monoclinic ZnCaBa in C2/m, monoclinic by PET-MAD-S 1.6 (machine-learned potential) → volume 38.4 Å^3/atom
tetragonal YCaSe2F in P4/nmm, tetragonal by r2SCAN+D3(BJ)-ATM → volume 22.5 Å^3/atom